DFT results

According to HISS, an O vacancy with added NH near the interface of amorphous HfO2 on amorphous In2O3 (2.0 Å into the amorphous HfO2 from interface 1) (remark: one site in one model; shallow levels aren't counted; the passivant doesn't stay bonded at the defect; includes a wider rearrangement of the stack) has a lowest-formation-energy charge state with the Fermi level at the valence band edge of amorphous In2O3 of 4 e and an equilibrium defect charge in the n-type limit, EF = EC of amorphous In2O3 of 0.00 e.